Computed values

Within DFT-PBEsol, InGa2Al2As5 in I-4m2 (uniaxial [110] strain of -1.5%) (remark: without LO-TO splitting) is found to have a highest-frequency Γ mode without LO–TO splitting of 377 cm-1.